DFT results

formula & case & theory & remark & result \\
\hline
(101)-oriented alpha-cristobalite SiO$_{2}$ with 4.9 Q3 Si-OH surface sites per nm² & band of the O-H stretch of hydrogen-bonded OH bonded to Si (the lower in wavenumber of 2 such; one mode per cell) at the reacting site after the step O-Ru(EtCp)* + N2H4 → O-Ru(NHNH2)* + EtCpH (earlier: Ru(EtCp)(dmpd) binds at O-H and loses dmpd as Hdmpd; dmpd = 2,4-dimethylpentadienyl), slab model with a cell area of 1.6 nm² & rev-vdW-DF2 & the product may have lower forms & mean internuclear distance r of the bonds taking part in the stretch 1.035 angstrom \\
clean GaN(10-10) & band of the antisymmetric C-H stretch of CH3 bonded to Si (the highest in wavenumber of 3 such; 2 modes per cell) at the reacting site after the step SiMe3(NMe2) → SiMe3* + NMe2*, slab model with a cell area of 1.0 nm² & rev-vdW-DF2 & the product may have lower forms & mean internuclear distance r of the bonds taking part in the stretch 1.097 angstrom \\
amorphous HfO$_{2}$ surface model (OH coverage = 6.7 nm⁻²) & band of the symmetric Hf-O stretch of OH bonded to two Hf (mixed with the Hf-O stretch of OH bonded to Hf; one mode per cell) at the reacting site before the step O-H* + MoO2Cl2 → O-MoO2Cl* + HCl, slab model with a cell area of 1.2 nm² & r2SCAN+rVV10 & one small patch, and a learned potential made the glass & mean internuclear distance r of the bonds taking part in the stretch 2.113 angstrom; bond-projected interatomic force constant in Cartesian coordinates 8.0 eV/Å² \\
clean (0001) surface of ruthenium & band of the symmetric C-H stretch of CH3 bonded to three Ru (one mode per cell) at the reacting site after the step SiMe3* → SiMe2* + Me* (earlier: SiMe3(NMe2) dissociates at its bond to NMe2), slab model with a cell area of 1.0 nm² & r2SCAN+rVV10 & the product may have lower forms & mean internuclear distance r of the bonds taking part in the stretch 1.115 angstrom; bond-projected interatomic force constant in Cartesian coordinates 24.9 eV/Å² \\
clean Ge(100)-p(2×2) with buckled dimers & band of the Ge-O stretch of O bonded to Ge and Mo (one mode per cell) at the reacting site after the step MoO2Cl* → MoO2* + Cl* (earlier: MoO2Cl2 dissociates at its bond to Cl), slab model with a cell area of 1.3 nm² & rev-vdW-DF2 & the product may have lower forms & mean internuclear distance r of the bonds taking part in the stretch 1.906 angstrom \\
hydroxylated α-Al2O3(0001), with 15.3 bridging OH per nm² & band of the O-H stretch of OH bonded to two Al (the lower in wavenumber of 2 such; one mode per cell) at the reacting site before the step O-H* + Si(nPr)Cl3 → O-Si(nPr)Cl2* + HCl, 1.4 nm² cell & r2SCAN+rVV10 & - & mean internuclear distance r of the bonds taking part in the stretch 0.961 angstrom; bond-projected interatomic force constant in Cartesian coordinates 49.2 eV/Å² \\
otherwise H-covered Si(110) & band of the Si-H stretch of SiH bonded to three Si (2 modes per cell) at the reacting site after the step Br* + H* → HBr(g) (at two bonded surface atoms (Ge-Br and Ge-H)), 1.3 nm² cell & GGA-PBEsol & the product may have lower forms & mean internuclear distance r of the bonds taking part in the stretch 1.510 angstrom \\
β-Si$_{3}$N$_{4}$(0001) with NH$_{2}$ and NH coverages of 6.0 and 6.0 nm⁻² & band of the Si-N stretch of NH2 bonded to Si (mixed with the motion of the slab's own bonds; the lower in wavenumber of 2 such; one mode per cell) at the reacting site after the step N-H* + Hf(NMe2)4 → N-Hf(NMe2)3* + HNMe2, slab model with a cell area of 1.5 nm² & GGA-PBEsol & the product may have lower forms & mean internuclear distance r of the bonds taking part in the stretch 1.753 angstrom \\
amorphous InGaZnO4 with 6.9 OH per nm² & band of the symmetric Zr-O stretch of OH bonded to In and Zr (one mode per cell) at the reacting site after the step O-ZrCl3* + H2O → O-ZrCl2(OH)* + HCl (earlier: ZrCl4 binds at O-H and loses Cl as HCl), 1.2 nm² cell & GGA-PBEsol & one small patch, and a learned potential made the glass; other bonds also changed, which the equation doesn't show; the product may have lower forms & mean internuclear distance r of the bonds taking part in the stretch 2.058 angstrom \\
clean (110) surface of molybdenum & band of the antisymmetric C-H stretch of CH3 bonded to Si (2 modes per cell) at the reacting site after the step SiMe3(NMe2) → SiMe3* + NMe2*, slab model with a cell area of 1.1 nm² & GGA-PBEsol & the product may have lower forms & mean internuclear distance r of the bonds taking part in the stretch 1.103 angstrom \\